First-principles data

- SnMgO<sub>2</sub> (space group P4<sub>2</sub>mc): PBE+D3 (remark: doubtful: it includes the strain energy of another functional's geometry) energy relative to the Imma order 23.96 meV/atom